Calculated properties

When a-Se-Sb-S (40 at.% Sb and 5 at.% S, balance Se) is calculated with r²SCAN+rVV10 (remark: a learned potential made the glass), the ρ is 5.111 g/cc, the Young's modulus E is 18.4 GPa, the mean coordination number is 2.50, the average nearest-neighbor bond length is 2.632 angstrom and the per-atom formation energy is -0.200 eV per atom. We ran DFT-r2SCAN on Zr-Cu metallic glass (47 at.% Cu, balance Zr) (remark: a learned potential made the glass) and found that its ρ is 7.321 g/cc, its mean coordination number is 12.2, its average nearest-neighbor bond length is 2.926 angstrom and its per-atom formation energy is -0.0409 eV per atom. We ran DFT-r2SCAN on Fe-P-Mo-Co metallic glass (21 at.% P, 10 at.% Mo and 5 at.% Co, balance Fe) (remark: a learned potential made the glass) and found that its ρ is 7.469 g/cc, its mean coordination number is 12.2, its average nearest-neighbor bond length is 2.586 angstrom and its per-atom formation energy is -0.0964 eV per atom. We ran r²SCAN+rVV10 on amorphous calcium silicon boron aluminum oxide (Ca0.34Si0.28B0.22Al0.16O1.47) (remark: a learned potential made the glass) and found that its ρ is 2.747 g/cc, its Young's modulus E is 72.8 GPa, its average cation CN is 4.68, its average nearest-neighbor bond length is 1.982 angstrom and its per-atom formation energy is -3.09 eV per atom. When amorphous hafnium niobium oxide (Hf0.57Nb0.43O2.215) is calculated with r²SCAN+rVV10 (remark: a learned potential made the glass), the ρ is 7.068 g/cc, the Young's modulus E is 118 GPa, the average cation CN is 6.12, the average nearest-neighbor bond length is 2.059 angstrom and the per-atom formation energy is -3.31 eV per atom. We ran DFT-r2SCAN on amorphous Cu50Ti21Si19Nb10 (remark: a learned potential made the glass) and found that its ρ is 6.831 g/cc, its average nearest-neighbor bond length is 2.682 angstrom and its per-atom formation energy is -0.166 eV per atom. When amorphous hafnium yttrium zirconium oxide (Hf0.71Y0.18Zr0.11O1.91) is calculated with r²SCAN+rVV10 (remark: a learned potential made the glass), the ρ is 8.451 g/cc, the Young's modulus E is 150 GPa, the average cation CN is 6.55, the average nearest-neighbor bond length is 2.149 angstrom and the per-atom formation energy is -3.77 eV per atom. We ran DFT-r2SCAN on amorphous Zr50B20N15W15 (remark: a learned potential made the glass) and found that its ρ is 8.131 g/cc, its mean coordination number is 10.9, its average nearest-neighbor bond length is 2.811 angstrom and its per-atom formation energy is -0.570 eV per atom. We ran r²SCAN+rVV10 on amorphous zinc silicon tungsten magnesium oxide (Zn0.5Si0.23W0.2Mg0.07O1.63) (remark: a learned potential made the glass) and found that its ρ is 5.060 g/cc, its Young's modulus E is 70.7 GPa, its average cation CN is 4.45, its average nearest-neighbor bond length is 1.881 angstrom and its per-atom formation energy is -2.23 eV per atom. We ran DFT-r2SCAN on a-Zr3N2 (remark: a learned potential made the glass) and found that its ρ is 6.402 g/cc, its mean coordination number is 9.79, its average nearest-neighbor bond length is 2.781 angstrom and its per-atom formation energy is -1.27 eV per atom. We ran r²SCAN+rVV10 on amorphous Hf53Nb47 oxide (remark: a learned potential made the glass) and found that its ρ is 6.842 g/cc, its Young's modulus E is 102 GPa, its average cation CN is 6.06, its average nearest-neighbor bond length is 2.045 angstrom and its per-atom formation energy is -3.28 eV per atom. When amorphous Ge25Ga15Si5S55 is calculated with a learned potential, the ρ is 3.248 g/cc, the number of atoms per unit volume is 41.05 atoms/nm³ and the mean coordination number is 2.983. We ran r²SCAN+rVV10 on a-As3Te2Se5 (remark: a learned potential made the glass) and found that its ρ is 4.723 g/cc, its Young's modulus E is 16.1 GPa, its mean coordination number is 2.34, its average nearest-neighbor bond length is 2.496 angstrom and its per-atom formation energy is 0.00759 eV per atom. We ran DFT-r2SCAN on Fe5Co2TaB2 metallic glass (remark: a learned potential made the glass) and found that its ρ is 9.115 g/cc, its mean coordination number is 12.2, its average nearest-neighbor bond length is 2.499 angstrom and its per-atom formation energy is -0.00234 eV per atom. We ran DFT-r2SCAN on Co-Fe-B metallic glass (34 at.% Fe and 32 at.% B, balance Co) (remark: a learned potential made the glass) and found that its ρ is 7.550 g/cc, its mean coordination number is 11.9, its average nearest-neighbor bond length is 2.366 angstrom and its per-atom formation energy is -0.0424 eV per atom. When Co-B-Ni-Fe metallic glass (24 at.% B, 20 at.% Ni and 19 at.% Fe, balance Co) is calculated with DFT-r2SCAN (remark: a learned potential made the glass), the ρ is 7.986 g/cc, the mean coordination number is 12.0, the average nearest-neighbor bond length is 2.394 angstrom and the per-atom formation energy is -0.0183 eV per atom.